Calculated properties

SrSiN2 (No. 14), neutral missing N atom (v(N)) (3-fold site), 32-atom supercell, referenced to the pure elements
functional: MACE-MPA-0 (machine-learned potential)
formation energy: 3.47 eV

ordered Zr0.5Ti0.5SeTe, I atom occupying a Se lattice site (I(Se)) (next to 2 Ti and 1 Zr) in a sheet, x_I = 25%
functional: DFT-PBE
remark: doubtful
work function: 4.65 eV